Simulation summary

crystal  symmetry  system  experiment  functional  remark  surface energy γ [J m⁻²]
monoclinic IrFe2  C2/m  (100) facet, 16.7 Å film  -  BEEF-vdW  doubtful: it includes the strain energy of another functional's geometry  2.61
monoclinic Au3Pd2La2  C2/m  (001) facet, 20.1 Å film  -  SOGGA  -  1.39
orthorhombic Ga2Ni2Sr  Fddd  (001) facet, 9.4 Å film  -  optPBE-vdW  doubtful: it includes the strain energy of another functional's geometry  1.34
tetragonal CuCo  P4/nmm  (100) facet, 3.6 Å film  -  MEAM (force field)  -  1.59
tetragonal GaPt2SrGe  P4/nmm  (100) facet, 6.5 Å film  -  PET-OMat-S (machine-learned potential)  -  0.74
monoclinic Si2CGe  C2  (100) facet, 12.0 Å film  -  GGA-PBEsol  -  1.15
Au3InAl  P21/m  (010) surface, 8.5 Å film  -  GGA-PBEsol  -  0.91
tetragonal ZnIr2Cr  P4/mmm  (110) facet, 3.8 Å film  -  vdW-DF-cx  doubtful: it includes the strain energy of another functional's geometry  3.35
MgY2Cu2  P4/mbm  (100) surface, 11.4 Å film  -  PET-OMAD-S (machine-learned potential)  -  1.20
tetragonal Al2Rh2Sr  P4/nmm  (100) facet, 6.5 Å film  -  LDA  doubtful: it includes the strain energy of another functional's geometry  1.60
monoclinic SnCsF2Br  Cm  (010) facet, 7.1 Å film  -  HSE12s  doubtful: it includes the strain energy of another functional's geometry  0.07
monoclinic WTa10  C2/m  (001) facet, 6.2 Å film  -  LDA  doubtful: it includes the strain energy of another functional's geometry  3.32
orthorhombic ZnRh2B  Cmcm  (110) facet, 13.9 Å film  -  optPBE-vdW  doubtful: it includes the strain energy of another functional's geometry  2.03
tetragonal MoKPO5Cl  P4/nmm  (100) facet, 6.4 Å film  -  HSE  -  0.17
orthorhombic SnAg2Se3  Cmc2_1  (010) facet, 7.3 Å film  -  HSE  -  0.13
rhombohedral NiRhBa2  R3m  (11-20) facet, 8.5 Å film  -  GGA-PBEsol  -  0.72
tetragonal CuAu4  I4/m  (100) facet, 9.6 Å film  Cu0.2Au0.8 (alloy): mean surface energy = 1.14 J/m² (1123 K)  PET-OMat-S (machine-learned potential)  -  1.04
tetragonal Pt5Fe4  I4/mmm  (110) facet, 5.7 Å film  -  GGA-PBEsol  -  2.62
tetragonal Au3V  P4/nmm  (100) facet, 6.2 Å film  -  HSE  doubtful: it includes the strain energy of another functional's geometry  1.11
monoclinic Ti2Hf2N3  C2/m  (001) facet, 10.1 Å film  -  GGA-PBEsol  -  2.27
ScNiGa2  Cmcm  (010) surface, 14.2 Å film  -  PET-OMat-S (machine-learned potential)  -  1.13
rhombohedral ordered Ga0.2Al0.8As0.2Sb0.8  R3m  (11-20) facet, 4.3 Å film  -  PET-OMat-S (machine-learned potential)  -  0.43
rhombohedral Ni4PdCo2  R-3m  (11-20) facet, 5.0 Å film  -  MACE-MPA-0 (machine-learned potential)  -  2.15
orthorhombic Cu5RuTi6  Cmm2  (010) facet, 13.1 Å film  -  PET-MAD-S 1.6 (machine-learned potential)  -  1.89
CoSn8  P-62m  (10-10) surface, 13.9 Å film  -  r²SCAN  -  0.26
tetragonal Cu4CaP2  P4_2/mnm  (001) facet, 3.7 Å film  -  SOGGA  doubtful: it includes the strain energy of another functional's geometry  1.27
Ta5RhPt4  P4/mmm  (110) surface, 7.9 Å film  -  HSE  doubtful: it includes the strain energy of another functional's geometry  2.89
cubic Ti6CSb2  Fm-3m  (111) facet, 19.1 Å film  -  r²SCAN  -  1.41
hexagonal Al3PAs2  P6_3mc  (10-10) facet, 6.9 Å film  -  r²SCAN  -  0.78
hexagonal Ti6BP2  P-62m  (10-10) facet, 16.9 Å film  -  r²SCAN  -  2.40
Ag5Se2S  Imm2  (100) surface, 6.6 Å film  -  HSE  doubtful: it includes the strain energy of another functional's geometry  0.22
YRhZn  P-62m  (10-10) surface, 12.2 Å film  -  GGA-PBEsol  -  1.51